Calculated properties

Q: What does r²SCAN+rVV10 with HSE06 band edges give for Fm-3m Rb2PbCl6(100) on I-42m Zr3GeO8(001)?
A: The ΔEv (film relative to the substrate) is 0.51 eV and the ΔEc (film relative to the substrate) is -2.93 eV.

Q: What does r²SCAN+rVV10 with HSE06 band edges give for Ia-3 In2O3(110) on P42/nmc HfO2(100)?
A: The ΔEv (film relative to the substrate) is -0.01 eV and the ΔEc (film relative to the substrate) is -3.72 eV.

Task: estimate the r²SCAN+rVV10 with HSE06 band edges result for C2/m Ga2O3(100) on Pna21 BeSiN2(100).
Answer: ΔEv (film relative to the substrate) -1.41 eV and ΔEc (film relative to the substrate) -3.74 eV

In experiments on the interface of GaN with SiO2, the valence band offset is 2 eV (GaN's edge is the higher, plasma oxidation of Si, XPS) and the conduction band offset is 3.6 eV (SiO2's edge is the higher, MBE film, in situ XPS/UPS).
Q: What does r²SCAN+rVV10 with HSE06 band edges give for hexagonal GaN(10-10) on a trigonal SiO2(10-10) substrate?
A: The ΔEv (film relative to the substrate) is 1.84 eV and the ΔEc (film relative to the substrate) is -2.82 eV.

Task: estimate the r²SCAN+rVV10 with HSE06 band edges result for hexagonal CdSe(0001)A on a hexagonal Al5C3N(0001) substrate.
Answer: ΔEv (film relative to the substrate) -0.06 eV and ΔEc (film relative to the substrate) -0.90 eV

Q: What does r²SCAN+rVV10 with HSE06 band edges give for P-1 HfZrO4(110) [baddeleyite (110)] on R3c LiTaO3(11-20)?
A: The ΔEv (film relative to the substrate) is 0.32 eV and the ΔEc (film relative to the substrate) is 0.44 eV.

Q: What does r²SCAN+rVV10 with HSE06 band edges give for tetragonal CdZnTe2(112) [zincblende (110)] on a zinc-blende ZnTe(110) substrate (remark: not checked against measurements)?
A: The ΔEv (film relative to the substrate) is 0.03 eV and the ΔEc (film relative to the substrate) is -0.48 eV.

Task: estimate the r²SCAN+rVV10 with HSE06 band edges result for kesterite Cu2ZnSnS4(001) on an orthorhombic La3TaO7(100) substrate.
Answer: ΔEv (film relative to the substrate) 1.89 eV and ΔEc (film relative to the substrate) -1.71 eV

Q: What does r²SCAN+rVV10 with HSE06 band edges give for P63/mmc BN(0001) on F-43m YPtSb(110)?
A: The ΔEv (film relative to the substrate) is -3.89 eV and the ΔEc (film relative to the substrate) is 0.99 eV.

Q: What does r²SCAN+rVV10 with HSE06 band edges give for ilmenite-type CaSnO3(0001) on a rhombohedral GeSb2Te4(0001) substrate?
A: The ΔEv (film relative to the substrate) is -1.93 eV.

Q: What does r²SCAN+rVV10 with HSE06 band edges give for rock-salt LiF(100) on a rhombohedral InSe(0001) substrate?
A: The ΔEv (film relative to the substrate) is -3.44 eV and the ΔEc (film relative to the substrate) is 7.28 eV.

Q: What does r²SCAN+rVV10 give for tetragonal Ga2AsP(100) [zincblende (110)] on a tetragonal InGaP2(112) [zincblende (110)] substrate, fit 3 (remark: not checked against measurements)?
A: The ΔEv (film relative to the substrate) is 0.15 eV and the ΔEc (film relative to the substrate) is 0.15 eV.

Q: What does r²SCAN+rVV10 give for cubic InAs(110) on a cubic InP(110) substrate?
A: The ΔEv (film relative to the substrate) is 0.36 eV.

Task: estimate the r²SCAN+rVV10 with HSE06 band edges result for Aem2 Bi2TeO5(100) on F-43m ZnSe(110).
Answer: ΔEv (film relative to the substrate) -0.97 eV and ΔEc (film relative to the substrate) -0.22 eV

Task: estimate the r²SCAN+rVV10 with HSE06 band edges result for C2/m Zn2V2O7(021) on Pnma Sr2Ge(001).
Answer: ΔEv (film relative to the substrate) -3.14 eV and ΔEc (film relative to the substrate) -0.47 eV

Task: estimate the r²SCAN+rVV10 with HSE06 band edges result for hexagonal MgTe(11-20) on an orthorhombic ZnSb(100) substrate.
Answer: ΔEv (film relative to the substrate) -1.62 eV and ΔEc (film relative to the substrate) 0.82 eV

Task: estimate the r²SCAN+rVV10 with HSE06 band edges result for hexagonal BaAgSb(10-10) on a tetragonal ZnF2(100) substrate.
Answer: ΔEv (film relative to the substrate) 6.07 eV and ΔEc (film relative to the substrate) 0.27 eV

Q: What does r²SCAN+rVV10 with HSE06 band edges give for cubic Rb2Se(111) on a monoclinic Nb2O5(100) substrate?
A: The ΔEv (film relative to the substrate) is 3.70 eV and the ΔEc (film relative to the substrate) is 2.22 eV.

Q: What does HSE06 hybrid DFT give for tetragonal CuBSe2(103) on a tetragonal CuGaS2(103) substrate (remark: not checked against measurements)?
A: The ΔEv (film relative to the substrate) is 0.51 eV and the ΔEc (film relative to the substrate) is 0.66 eV.

Q: What does r²SCAN+rVV10 with HSE06 band edges give for zinc-blende BeTe(100) on a tetragonal InGaAs2(001) [zincblende (100)] substrate, fit 4 (remark: not checked against measurements)?
A: The ΔEv (film relative to the substrate) is -0.20 eV and the ΔEc (film relative to the substrate) is 1.63 eV.

Task: estimate the r²SCAN+rVV10 with HSE06 band edges result for P-62m CaP(10-10) on C2/c LaNbO4(010).
Answer: ΔEv (film relative to the substrate) 4.13 eV and ΔEc (film relative to the substrate) -0.11 eV

Q: What does r²SCAN+rVV10 with HSE06 band edges give for rhombohedral RbLaO2(10-14) on a SiC(110) [F-43m] substrate?
A: The ΔEv (film relative to the substrate) is 0.24 eV and the ΔEc (film relative to the substrate) is 2.76 eV.

Q: What does r²SCAN+rVV10 give for tetragonal AlInP2(001) [zincblende (100)] on a cubic CuBr(100) substrate, fit 2 (remark: this method missed its lab check)?
A: The ΔEv (film relative to the substrate) is -0.87 eV and the ΔEc (film relative to the substrate) is 0.07 eV.

Q: What does r²SCAN+rVV10 with HSE06 band edges give for ferroelectric orthorhombic HfO2(210) on a rocksaline MgMoN2(0001) substrate?
A: The ΔEv (film relative to the substrate) is -4.27 eV and the ΔEc (film relative to the substrate) is 0.49 eV.